Calculated properties

With a collision-limit estimate on r2SCAN-D4//PBE0-D3(BJ), we obtain for the gas-phase reaction [Cd(OMe)2]2 → 2 Cd(OMe)2 (remark: not checked against measurements) a log₁₀ of the upper-bound high-pressure-limit rate coefficient in s⁻¹ at 200 °C of 2.5.
Calculations on the gas-phase reaction ZrCl3(NH2) → ZrCl2(NH2) + Cl with a collision-limit estimate on PBE0-D3(BJ) (remark: not checked against measurements) yield a log₁₀ of the upper-bound high-pressure-limit rate coefficient in s⁻¹ at 400 °C of -20.6.
With a collision-limit estimate on ωB97M(2)//PBE0-D3(BJ), we obtain for the gas-phase reaction HfF(OMe)3 → HfF(OMe)2 + OMe (remark: not checked against measurements) a log₁₀ of the upper-bound high-pressure-limit rate coefficient in s⁻¹ at 200 °C of -34.8, a log₁₀ of the upper-bound high-pressure-limit rate coefficient in s⁻¹ at 300 °C of -25.2 and a log₁₀ of the upper-bound high-pressure-limit rate coefficient in s⁻¹ at 400 °C of -18.5.
With a collision-limit estimate on ωB97M-V//PBE0-D3(BJ), we obtain for the gas-phase reaction Mo(CO)5(CNMe) → Mo(CO)4(CNMe) + CO (CNMe: methyl isocyanide) (remark: not checked against measurements) a log₁₀ of the upper-bound high-pressure-limit rate coefficient in s⁻¹ at 200 °C of 1.5, a log₁₀ of the upper-bound high-pressure-limit rate coefficient in s⁻¹ at 300 °C of 4.5 and a log₁₀ of the upper-bound high-pressure-limit rate coefficient in s⁻¹ at 400 °C of 6.5.
With a collision-limit estimate on ωB97M(2)//PBE0-D3(BJ), we obtain for the gas-phase reaction Cu(acac)(NCMe) → Cu(acac) + MeCN (NCMe: acetonitrile, acac: acetylacetonato) (remark: not checked against measurements) a log₁₀ of the upper-bound high-pressure-limit rate coefficient in s⁻¹ at 200 °C of 2.8.
Calculations on the gas-phase reaction InH2(SiH3) → InH2 + SiH3 with a collision-limit estimate on CCSD(T)//PBE0-D3(BJ) (remark: not checked against measurements) yield a log₁₀ of the upper-bound high-pressure-limit rate coefficient in s⁻¹ at 200 °C of -11.8, a log₁₀ of the upper-bound high-pressure-limit rate coefficient in s⁻¹ at 300 °C of -6.8 and a log₁₀ of the upper-bound high-pressure-limit rate coefficient in s⁻¹ at 400 °C of -3.3.
Calculations on the gas-phase reaction LaCp2(vinyl) → LaCp2 + vinyl with a collision-limit estimate on r2SCAN-D4//PBE0-D3(BJ) (remark: not checked against measurements) yield a log₁₀ of the upper-bound high-pressure-limit rate coefficient in s⁻¹ at 200 °C of -14.0, a log₁₀ of the upper-bound high-pressure-limit rate coefficient in s⁻¹ at 300 °C of -8.2 and a log₁₀ of the upper-bound high-pressure-limit rate coefficient in s⁻¹ at 400 °C of -4.1.
With a collision-limit estimate on CCSD(T)//PBE0-D3(BJ), we obtain for the gas-phase reaction VF → V + F (remark: not checked against measurements; a ground state's spin is unsure; a large T1 diagnostic; the program warned about an electronic state) a log₁₀ of the upper-bound high-pressure-limit rate coefficient in s⁻¹ at 200 °C of -43.9, a log₁₀ of the upper-bound high-pressure-limit rate coefficient in s⁻¹ at 300 °C of -33.6 and a log₁₀ of the upper-bound high-pressure-limit rate coefficient in s⁻¹ at 400 °C of -26.3.
With a collision-limit estimate on PBE0-D3(BJ), we obtain for the gas-phase reaction Ta(CF3)F4 → Ta(CF3)F3 + F (remark: not checked against measurements) a log₁₀ of the upper-bound high-pressure-limit rate coefficient in s⁻¹ at 200 °C of -44.3, a log₁₀ of the upper-bound high-pressure-limit rate coefficient in s⁻¹ at 300 °C of -33.6 and a log₁₀ of the upper-bound high-pressure-limit rate coefficient in s⁻¹ at 400 °C of -26.1.
With a collision-limit estimate on r2SCAN-D4//PBE0-D3(BJ), we obtain for the gas-phase reaction VMe4 → VMe3 + Me (remark: not checked against measurements) a log₁₀ of the upper-bound high-pressure-limit rate coefficient in s⁻¹ at 300 °C of -2.6 and a log₁₀ of the upper-bound high-pressure-limit rate coefficient in s⁻¹ at 400 °C of 0.4.
With a collision-limit estimate on CCSD(T)//PBE0-D3(BJ), we obtain for the gas-phase reaction Hf(NMe2)3(OAc) → Hf(NMe2)3 + OAc (remark: not checked against measurements; the program warned about an electronic state) a log₁₀ of the upper-bound high-pressure-limit rate coefficient in s⁻¹ at 200 °C of -43.9, a log₁₀ of the upper-bound high-pressure-limit rate coefficient in s⁻¹ at 300 °C of -32.8 and a log₁₀ of the upper-bound high-pressure-limit rate coefficient in s⁻¹ at 400 °C of -25.0.
Calculations on the gas-phase reaction Mg(SiH3)2 → Mg(SiH3) + SiH3 with a collision-limit estimate on CCSD(T)//PBE0-D3(BJ) (remark: not checked against measurements) yield a log₁₀ of the upper-bound high-pressure-limit rate coefficient in s⁻¹ at 400 °C of -1.6.
Calculations on the gas-phase reaction AlH2Me → AlH2 + Me with a collision-limit estimate on r2SCAN-D4//PBE0-D3(BJ) (remark: not checked against measurements) yield a log₁₀ of the upper-bound high-pressure-limit rate coefficient in s⁻¹ at 200 °C of -17.9, a log₁₀ of the upper-bound high-pressure-limit rate coefficient in s⁻¹ at 300 °C of -11.7 and a log₁₀ of the upper-bound high-pressure-limit rate coefficient in s⁻¹ at 400 °C of -7.4.
With a collision-limit estimate on ωB97M(2)//PBE0-D3(BJ), we obtain for the gas-phase reaction [AlMe2Et]2 → 2 AlMe2Et (remark: not checked against measurements) a log₁₀ of the upper-bound high-pressure-limit rate coefficient in s⁻¹ at 200 °C of 12.5.
Calculations on the gas-phase reaction RhH(PF3)4 → RhH(PF3)3 + PF3 with a collision-limit estimate on ωB97M(2)//PBE0-D3(BJ) (remark: not checked against measurements) yield a log₁₀ of the upper-bound high-pressure-limit rate coefficient in s⁻¹ at 200 °C of 4.6, a log₁₀ of the upper-bound high-pressure-limit rate coefficient in s⁻¹ at 300 °C of 7.3 and a log₁₀ of the upper-bound high-pressure-limit rate coefficient in s⁻¹ at 400 °C of 9.2.
With a collision-limit estimate on ωB97M(2)//PBE0-D3(BJ), we obtain for the gas-phase reaction Cr(CO)5(NCMe) → Cr(CO)4(NCMe) + CO (NCMe: acetonitrile) (remark: not checked against measurements) a log₁₀ of the upper-bound high-pressure-limit rate coefficient in s⁻¹ at 200 °C of 0.5, a log₁₀ of the upper-bound high-pressure-limit rate coefficient in s⁻¹ at 300 °C of 3.7 and a log₁₀ of the upper-bound high-pressure-limit rate coefficient in s⁻¹ at 400 °C of 5.9.
Calculations on the gas-phase reaction IrCp(CO)(NCMe) → IrCp(CO) + MeCN (NCMe: acetonitrile) with a collision-limit estimate on PBE0-D3(BJ) (remark: not checked against measurements; a ground state's spin is unsure) yield a log₁₀ of the upper-bound high-pressure-limit rate coefficient in s⁻¹ at 200 °C of 0.4.
With a collision-limit estimate on PBE0-D3(BJ), we obtain for the gas-phase reaction ReMe(CO)5 → ReMe(CO)4 + CO (remark: not checked against measurements) a log₁₀ of the upper-bound high-pressure-limit rate coefficient in s⁻¹ at 200 °C of 0.3, a log₁₀ of the upper-bound high-pressure-limit rate coefficient in s⁻¹ at 300 °C of 3.4 and a log₁₀ of the upper-bound high-pressure-limit rate coefficient in s⁻¹ at 400 °C of 5.6.
With a collision-limit estimate on ωB97M(2)//PBE0-D3(BJ), we obtain for the gas-phase reaction Zn(Me-amd)2 → Zn(Me-amd) + Me-amd (Me-amd: N,N'-dimethylacetamidinato) (remark: not checked against measurements) a log₁₀ of the upper-bound high-pressure-limit rate coefficient in s⁻¹ at 200 °C of -19.8, a log₁₀ of the upper-bound high-pressure-limit rate coefficient in s⁻¹ at 300 °C of -12.7 and a log₁₀ of the upper-bound high-pressure-limit rate coefficient in s⁻¹ at 400 °C of -7.7.
Calculations on the gas-phase reaction AlBr3(py) → AlBr3 + pyridine (py: pyridine) with a collision-limit estimate on CCSD(T)//PBE0-D3(BJ) (remark: not checked against measurements) yield a log₁₀ of the upper-bound high-pressure-limit rate coefficient in s⁻¹ at 200 °C of 0.1.
With a collision-limit estimate on r2SCAN-D4//PBE0-D3(BJ), we obtain for the gas-phase reaction La(OAc)3 → La(OAc)2 + OAc (remark: not checked against measurements) a log₁₀ of the upper-bound high-pressure-limit rate coefficient in s⁻¹ at 200 °C of -40.0, a log₁₀ of the upper-bound high-pressure-limit rate coefficient in s⁻¹ at 300 °C of -29.6 and a log₁₀ of the upper-bound high-pressure-limit rate coefficient in s⁻¹ at 400 °C of -22.2.
With a collision-limit estimate on PBE0-D3(BJ), we obtain for the gas-phase reaction LaCp2Ph → LaCp2 + Ph (remark: not checked against measurements) a log₁₀ of the upper-bound high-pressure-limit rate coefficient in s⁻¹ at 200 °C of -14.9, a log₁₀ of the upper-bound high-pressure-limit rate coefficient in s⁻¹ at 300 °C of -8.8 and a log₁₀ of the upper-bound high-pressure-limit rate coefficient in s⁻¹ at 400 °C of -4.6.
With a collision-limit estimate on r2SCAN-D4//PBE0-D3(BJ), we obtain for the gas-phase reaction [AlMe2(OAc)]2 → 2 AlMe2(OAc) (remark: not checked against measurements) a log₁₀ of the upper-bound high-pressure-limit rate coefficient in s⁻¹ at 200 °C of 4.9, a log₁₀ of the upper-bound high-pressure-limit rate coefficient in s⁻¹ at 300 °C of 7.3 and a log₁₀ of the upper-bound high-pressure-limit rate coefficient in s⁻¹ at 400 °C of 9.0.
With a collision-limit estimate on CCSD(T)//PBE0-D3(BJ), we obtain for the gas-phase reaction SiCl3(OAc) → SiCl3 + OAc (remark: not checked against measurements; the program warned about an electronic state) a log₁₀ of the upper-bound high-pressure-limit rate coefficient in s⁻¹ at 200 °C of -34.7, a log₁₀ of the upper-bound high-pressure-limit rate coefficient in s⁻¹ at 300 °C of -25.2 and a log₁₀ of the upper-bound high-pressure-limit rate coefficient in s⁻¹ at 400 °C of -18.6.